bare TiN(100) compared with a-Si3N4 terminated by 4.3 NH2 and 4.3 NH groups per nm², initial uptake of bis(cyclopentadienyl)ruthenium after the inhibitor 3-hexyne (100 Pa; a layer with a one-molecule gap in each cell wherever it stays), p_precursor = 10 Pa by transition-state theory on optB88-vdW//r²SCAN+rVV10 (no better than guessing on published processes) (remark: r2SCAN+rVV10 missed its lab check on sticking probabilities; first steps on ideal surfaces, not a film's selectivity; one patch of a glass that a learned potential made; the limits are for a further step that takes 1 s or no time; the slab has a lower form; this approach missed its lab check on selectivity; uptake on TiN(100) is rough) => lower limit of log10 of the uptake rate on TiN(100) over that on Si3N4 (150 °C) 10.7, lower limit of log10 of the uptake rate on TiN(100) over that on Si3N4 (250 °C) 8.8, lower limit of log10 of the uptake rate on TiN(100) over that on Si3N4 (350 °C) 7.6, upper limit of log10 of the uptake rate on TiN(100) over that on Si3N4 (150 °C) 13.4, upper limit of log10 of the uptake rate on TiN(100) over that on Si3N4 (250 °C) 11.0, upper limit of log10 of the uptake rate on TiN(100) over that on Si3N4 (350 °C) 9.4